Calculated properties

compound & system & functional & remark & result \\
\hline
gas-phase dissociation Fe(chd)(CO)2⁺ → Fe(CO)2⁺ + chd & chd: 1,3-cyclohexadiene & ωB97M-V//ωB97X-D3(BJ) & not checked against measurements & dissociation energy at 0 K 1.93 eV \\
the gas-phase dissociative electron attachment e⁻ + GeCl2I2 → GeClI2 + Cl⁻ & - & ωB97M-V//ωB97X-D3(BJ) & not checked against measurements & reaction threshold energy from thermochemistry at 0 K -0.01 eV \\